Simulation summary

With harmonic transition-state theory on rev-vdW-DF2, we obtain for the reaction HCl* → Cl* + H* on Al-terminated θ-CuAl2(001) precovered with 9.6 Cl per nm² (supercell area of 1.46 nm²) (remark: this method missed its lab check on clean surfaces' barriers; the layer has a lower arrangement that the search missed; the surface itself rearranges; may include a further rebuilding of the surface; any barrier to entering the layer is left out) a log10 γ (reaction probability per gas-phase collision with the surface, no blocking by the layer, 300 °C) of -4.5.
Calculations on Nb2CAs MAX phase (space group P63/mmc) (r2SCAN structure) with r2SCAN yield a vF (Fermi-surface average) of 6.78 ×10⁵ m/s.
Calculations on the O-Al pair (Oᵢ–Al_Si) in diamond cubic silicon (space group Fd3̄m, #227) (charge 0, spin 1/2, about Cs symmetry, nucleus: Si with 4 Si at 2.36 to 2.37 Å, 3.66 Å from the atom with the most spin, mean of 2 alike) with r2SCAN on HSE06 geometries (remark: this charge is never the stable one; probably depends on the cell's size; sensitive to the k-mesh) yield an integrated spin magnetization in the atom's Voronoi volume of 0.022 electrons.
With HSE06, we obtain for interstitial B in monoclinic As2Se3 (space group P21/c) a distance between B and its nearest neighbor Se in the +3 charge state of 1.93 Å, a distance between B and its nearest neighbor Se in the +1 charge state of 2.04 Å, a distance between B and its nearest neighbor Se in the 0 charge state of 2.04 Å and a distance between B and its nearest neighbor Se in the -1 charge state of 2.03 Å.
Calculations on the gas-phase dissociative ionization e⁻ + nBuSH → nBu + SH⁺ + 2 e⁻ (parent molecule: 1-butanethiol) with PBE0-D3(BJ)//ωB97X-D3(BJ) (remark: not checked against measurements) yield a thermodynamic threshold energy at 0 K of 13.44 eV.
With r2SCAN+rVV10, we obtain for Ti_3/ML-MoS₂ (ML = monolayer) (lowest-energy flat-lying configuration) a closest Ti···Ti contact within the cluster of 2.67 Å, a distance to the nearest surface S atom of 2.26 Å, an overall charge state of the cluster from Bader charge analysis of 2.85 e, a sum of the Hirshfeld spin moments of the cluster atoms of 0.0 μ_B and a cluster–support adhesion energy, E_adh (gas-phase cluster fixed in the adsorbed geometry as reference, positive for binding) of 7.30 eV.
Calculations on an N DB with two Si back bonds near the Si₃N₄/GaN interfaces on the polar faces (2.4 Å into the amorphous Si3N4 from interface 2, the N face, (000-1), of GaN against Si3N4, total charge 0, reaction: N-H + H′2 → N-H′ + HH′) with HSE06 (remark: one path at one site in one model; an end point may not be fully relaxed; the path dips below its start; not checked against measurements) yield a reaction energy of 0.00 eV.
Calculations on interstitial Au diffusion in o-hafnia (space group Pca2₁, #29) (path: the lowest for long-range travel along one line, charge +3) with HSE06 (remark: a rival form or path lies close; not checked against measurements) yield a lowest eigenvalue of the saddle-point elastic dipole tensor relative to the orientation-averaged ground state (positive for lattice expansion) of -17.4 eV, a second-largest eigenvalue of the migration dipole tensor P_sad − ⟨Pgs⟩, ground state averaged over its orientations, positive sign for dilation of -0.5 eV and a ΔP_max, largest principal elastic dipole of the transition state after subtracting the orientation-averaged ground-state dipole (positive for dilatation of the crystal) of 19.5 eV.
With ωB97M-V//ωB97X-D3(BJ), we obtain for gaseous MnH(CO)5 (name: pentacarbonylhydridomanganese) a Mn 3d weight in the hole orbital created by vertical ionization of 75 %, an O 2p weight in the hole orbital created by vertical ionization of 14 %, a C 2p weight in the hole orbital created by vertical ionization of 10 % and an rms radius of the orbital vacated by ionization without geometry relaxation of 1.4 Å.
Calculations on Cl_Co in CoSi₂(110) (top surface layer, Co/Si-terminated) (optimized geometry has Cl off its nominal site) with rev-vdW-DF2 (remark: this method missed its lab check on pure metals) yield a substitution energy with Cl referenced to HCl(g) − ½ H₂(g) and Co to ferromagnetic bulk Co of 0.11 eV and an E_segr from a like site at 3.8 Å depth to this site (negative if exothermic) of -3.59 eV.
With r2SCAN+rVV10, we obtain for a regular Si-O bond near the interface of nitrided SiO2 on 4H-SiC(11-20) (0.7 Å into the amorphous SiO2 from interface 1, total charge 0, reaction: Si-O + H2 → Si-H + H-O) (remark: one path at one site in one model; not checked against measurements) a forward activation energy of 2.45 eV, an ETS − EFS of 0.56 eV and a reaction energy of 1.89 eV.
Calculations on one CH4 molecule in amorphous hydrogenated silicon with 10 at.% hydrogen content (simulated as H₁₂Si₁₀₈) (at one cell's bottleneck, in a ring of 9 Si atoms, centred 1.64 Å from the nearest atom of the undisturbed glass, closest contact H to H 1.96 Å, at the transition state) with r2SCAN+rVV10 (remark: a learned potential made the glass; bonds of the glass change; a lower path may be missing) yield a guest harm. vib. freq. (7th highest, glass fixed) of 1310 cm⁻¹, a guest harm. vib. freq. (8th highest, glass fixed) of 1280 cm⁻¹, a guest harm. vib. freq. (9th highest, glass fixed) of 1250 cm⁻¹, a guest harm. vib. freq. (10th highest, glass fixed) of 550 cm⁻¹, a guest harm. vib. freq. (11th highest, glass fixed) of 400 cm⁻¹ and a guest harm. vib. freq. (12th highest, glass fixed) of 370 cm⁻¹.
With LAK with a full core hole on r2SCAN geometries, we obtain for an O atom (neighbours Ga at 1.83 Å (which has 4 O), Ga at 1.89 Å (4 O), Zn at 2.01 Å (4 O)) in amorphous In-Ga-Zn oxide (In:Ga:Zn = 1:3:2) (defect-free, quenched sample 4, 1 eV broadening, energy scale calibrated to ZnO's measured peak) (remark: not checked against measurements; a learned potential made the glass) a maximum cross section σ_max of the sole O K-edge absorption peak of 1.06 Mb.
Calculations on an N atom (in a molecule with no bond to the surface; bonded to 2 H and 2 C; donating 2 H bonds to O) of intact adsorbed HNMe2 on α-quartz SiO2(0001) with 9.7 geminal silanols per nm² (coverage 0.70 per nm²) with HSE06 ΔSCF on r2SCAN+rVV10 geometries (remark: not checked against measurements) yield a core-level N 1s binding-energy shift (relative to N bonded to H and 2 C in gaseous HNMe2) of 1.93 eV.
Calculations on the Au–Pb pair (neutral atoms, isolated) (spin-polarized (unrestricted), lowest state found) with scalar-relativistic r2SCAN yield a Nα − Nβ at R = 1 Å of 1, a Nα − Nβ at R = 1.1 Å of 1, a Nα − Nβ at R = 1.2 Å of 1, a Nα − Nβ at R = 1.3 Å of 3, a Nα − Nβ at R = 1.4 Å of 3 and a Nα − Nβ at R = 1.5 Å of 3.
Calculations on HfO₂ (polar orthorhombic, No. 29) doped with Ga and Ta on 12.5% and 12.5% of the cation sites respectively (zero stress, single Hf₂₄Ga₄Ta₄O₆₄ SQS cell, homogeneous polarization switching with polar and spacer layers interchanged) with r2SCAN (remark: not checked against measurements) yield a transition-state energy for polarization switching, relative to the initial polar state of 10.8 meV per formula unit, an energy of the switched state referenced to the as-built state, dopants staying on the same sites of 9.3 meV per formula unit and a ½ΔP on switching, c-axis component of 30.8 μC cm⁻².
Calculations on acetone adsorbed on clean (110) facet of Mo (A = 1.12 nm², P = 10 Pa) with transition-state theory on r2SCAN+rVV10 (remark: the adsorbed molecule has a nearly broken bond) yield a log10(θ) at adsorption-desorption equilibrium for the intact molecule, 250 °C, reactions ignored of 0.0.
Calculations on the gas-phase dissociative ionization e⁻ + BMe2(NEt2) → BMe(NEt2)⁺ + CH3 + 2 e⁻ with r2SCAN-D4//ωB97X-D3(BJ) (remark: not checked against measurements) yield a thermodynamic threshold energy at 0 K of 9.50 eV.
Calculations on near-interfacial V_O in an amorphous HfO₂/In₃GaZn₂O₈ bilayer, both layers amorphous (interface 2, depth 3.9 Å into a-In₃GaZn₂O₈, 4 indium neighbors) with HSE06 (remark: one site in one model; one charge is only metastable; the glass itself may hold the carrier; the defect moves or rebonds away from this site; not converged with the cell's size; a lower structure may be missing; this method missed its lab check; includes rebonding) yield a mass-weighted displacement ΔQ between charge states +2 and 0 of 24.1 amu^½ Å.
With r2SCAN+rVV10, we obtain for the reaction Sc-O + H2O → Sc-OH + H-O of one molecule with one Sc-O bond in amorphous phase of Sc₂O₃ (one representative bond of length 2.31 Å between the attacked Sc (bound to 7 O) and the departing O (bound to 4 Sc, at 90°, 100° and 132° to the bond)) (remark: this method missed its lab check on reaction energies; a learned potential made the glass; other bonds change too; the search is unsure in glasses with a metal) an overall reaction energy from the free gas molecule and guest-free glass to the product (negative if downhill) of 1.16 eV.
With PBE0-D3(BJ), we obtain for gaseous Sr(acac)2 (acac: acetylacetonato) a dipole moment μ of 0.01 D, an orbital energy of the HOMO of -6.33 eV, a computed HOMO/LUMO gap, ΔEH-L of 5.25 eV, a zero point energy of 586.7 kJ mol⁻¹, a S°(298 K) of 584 J/(mol K) and a harmonic wavenumber of the strongest infrared band of 1651 cm⁻¹.
With B2GP-PLYP-D3(BJ)//ωB97X-D3(BJ), we obtain for the gas-phase ion-pair formation e⁻ + InMe2(vinyl) → InMe2⁺ + C2H3⁻ + e⁻ (remark: not checked against measurements) a thermodynamic threshold energy at 0 K of 8.25 eV.
With r2SCAN-D4//ωB97X-D3(BJ), we obtain for the gas-phase dissociative electron attachment e⁻ + MgCl(OH) → MgCl + OH⁻ (remark: not checked against measurements) a thermodynamic threshold energy at 0 K of 2.83 eV.
Calculations on the C–As pair (neutral atoms, isolated) (lowest state found, impact parameter b = 0, vs. Ecm) with scalar-relativistic Hartree-Fock (remark: not checked against measurements) yield a distance of closest approach at 1000 eV of 0.3717 Å and a distance of closest approach at 3000 eV of 0.2263 Å.